| Crystal | Space group | System | Theory | Remark | Result |
|---|---|---|---|---|---|
| MoOI4* → MoOI3* + I* on the Si-terminated tetragonal MoSi2(112) surface | - | - | optB88-vdW//rev-vdW-DF2 | this method puts whole depositions too far uphill; the surface itself rearranges | reaction energy at infinite separation of the adsorbed species -1.20 eV |
| GaN (wurtzite), Li content 12.5% and Ta content 12.5% of cation sites | - | single-domain, fully relaxed Ga36Li6Ta6N48 supercell, one special quasi-random structure | PBEsol | not checked against measurements; the gap is narrow, which makes responses unsure | piezoelectric coefficient e31 -0.57 C/m2; piezoelectric coefficient e15 -0.21 C/m2; piezoelectric modulus e31,f of a laterally clamped film -0.45 C/m2 |
| amorphous phase of InGaZnO4 (270 K/ps quench) | - | O atom (bonded to 1 In, 2 Ga and 1 Zn at 1.88 to 2.28 Å), defect-free quenched configuration #6 | HSE06 on r2SCAN geometries | such values missed their lab check; a learned potential made the glass | ¹⁷O NMR quadrupolar coupling parameter C_Q 3.54 MHz |
| rutile SnO2 | P42/mnm | Mg on Sn's site, charge 0, spin 1, about C2v symmetry, nucleus: Sn with 6 O at 2.01 to 2.15 Å, 2.15 Å from the atom with the most spin, mean of 2 alike | PBEsol on HSE06 geometries | not a gapped ground state in this method; the isotropic part lacks core polarization | ¹¹⁹Sn isotropic hyperfine parameter 88.9 MHz; anisotropic ¹¹⁹Sn hyperfine coupling constant b (A∥ = a + 2b) 2.02 MHz |
| 4H-SiC | P63mc | interstitial Ta, 4H polytype, charge 0, spin 1/2, about C3v symmetry, nucleus: C with 4 Si at 1.79 to 2.00 Å and 1 Ta at 2.20 Å, 2.2 Å from the atom with the most spin, mean of 3 alike | HSE06 | - | ¹³C Fermi contact term a 4.17 MHz; dipolar part of the ¹³C hyperfine interaction, (A∥ − A_iso)/2 4.36 MHz; local spin population from Voronoi analysis 0.063 electrons; s-projected spin magnetization within the atom's PAW sphere 0.001 electrons; p-projected spin magnetization within the atom's PAW sphere 0.021 electrons |
| regular Si-Si bond plus added fluorine in the near-interface region of SiO2-covered Si(001) (model 3) | - | 1.6 Å on the silicon side of interface no. 1 | r²SCAN | one site in one model; the passivant doesn't stay bonded at the defect; the defect moves or rebonds away from this site; not checked against measurements | energy gained on binding F from an interstitial site 8.1 Å deep in the Si (positive if bound), with E_F at the Si valence-band maximum 1.28 eV; energy gained on trapping F from an interstitial site 8.1 Å deep in the Si with E_F at Si midgap 1.66 eV; E_b (relative to F_i at 8.1 Å depth in Si, E_F = E_C of Si, positive if bound) 1.84 eV |
| Si(100)-(2×1), with one OH and one H on each dimer, and every OH on the same side of the row | - | band of the bend of OH bonded to Hf and Si (one mode per cell) at the reacting site after the step O-H* + HfCl4 → O-HfCl3* + HCl, 1.2 nm² cell | PBEsol | not checked against measurements; the product may have lower forms; rough, from few k-points | IR intensity per cell summed over both in-plane directions 190 km/mol |
| gaseous Nb(OEt)⁻ | - | quartet, anion of: ethoxoniobium | ωB97X-D3(BJ) | - | Hirshfeld partial charge on niobium -0.58 e; partial charge of the coordinated ethoxy group in the Hirshfeld scheme -0.42 e; unpaired spin population on niobium from Hirshfeld analysis 2.92; sum of Hirshfeld atomic spin populations over the ethoxide ligand 0.08 |
| gaseous ZnMe(OtBu) | - | name: (tert-butoxo)(methyl)zinc | ωB97X-D3(BJ) | - | center-to-ligand Zn-C separation 1.926 Å; d(Zn–O) 1.781 Å; C–Zn–O angle 176 degrees |
| tetragonal HfO2:Y,Nb (P42/nmc, 3.12% Y and 3.12% Nb relative to all cations) | - | relaxed lattice parameters and positions (zero stress), one Hf30YNbO64 SQS, no configurational averaging | r2SCAN+rVV10 | not checked against measurements | B_H 199 GPa; Hill-averaged shear modulus 61 GPa |
| amorphous multicomponent oxide with In, Ga and Zn cations in a mole ratio of 4:2:3 | - | O atom (bonded to 1 In and 2 Zn; 3.69 Å from the defect) at interstitial H (charge -1; as a hydroxyl; nearest metals Zn at 2.6 Å, In at 2.6 Å, In at 2.7 Å, Ga at 2.8 Å and Ga at 3.1 Å) | r²SCAN | not checked against measurements; a learned potential made the glass; it may ionize in a larger cell; metals trap two of the electrons, and in HSE06 such forms are almost never as stable as charge +1; without the cell's charged background, about 0.2 eV higher per unit of positive charge; with the core hole its sign may differ | O 1s XPS binding energy shift (initial-state approximation) referenced to the mean of all O sites in the defect-free film -0.34 eV; initial-state O 1s core-level shift (CLS) from the same atom's binding energy in the pristine structure 0.11 eV |
| t-ZrO2:Sr (P42/nmc) with 6.25% Sr on the cation sublattice and 3.12% charge-compensating V_O on the O sublattice | - | lattice-matched to the polar phase's (111) plane under 0% biaxial strain, own minimum-energy orientation, cation disorder from a single Zr30Sr2O62 SQS | r2SCAN+rVV10 | - | ρ 5.949 g cm⁻³; effective polar phonon wavenumber 224 cm^-1 |
| densified amorphous SiO2 | - | one N2 molecule, at one cell's lowest site, centred 2.97 Å from the nearest atom of the undisturbed glass, closest contact N to O 2.97 Å, at rest | r2SCAN+rVV10 | the glass is a bond-switching model | total Bader charge of the molecule -0.01 e; bond length of the molecule 1.111 Å; maximum host-atom displacement 0.08 Å; glass deformation energy E_def 0.01 eV |
| amorphous multicomponent oxide with In, Ga and Zn cations in a mole ratio of 3:1:1 | - | O atom (bonded to 2 In and 1 Ga at 1.82 to 2.13 Å), defect-free quenched configuration #3 | LAK on r2SCAN geometries | such values missed their lab check; a learned potential made the glass | ¹⁷O NMR quadrupolar coupling parameter C_Q 3.82 MHz |
| Ru (0001), bare | - | reaction Hthd → C11H19O2* + H* (by C-H scission; Hthd = 2,2,6,6-tetramethyl-3,5-heptanedione (enol)), simulation cell cross-section 1.57 nm² | r2SCAN+rVV10 | - | atoms-in-molecules (AIM) charge of the reacting Ru atom at the transition state 0.11 e; atoms-in-molecules (AIM) charge of the reacting C atom at the transition state -0.18 e; atoms-in-molecules (AIM) charge of the reacting H atom at the transition state -0.06 e |
| monoclinic gallium oxide | - | lithium-vacancy pair (Li_Ga–V_O), minimum-energy configuration at every charge state | r²SCAN | not checked against measurements | relaxation volume (charge state +2, electron reservoir at the VBM) 4.3 Å³; charge-state +2 relaxation volume, Fermi level pinned to the conduction band edge 18.7 Å³ |